A 2D form of lead monoselenide (biaxial strain ε_∥ = +2%) was studied in PBEsol, where its softest optical mode frequency at q = 0 (negative if unstable) equals 14.31 cm-1.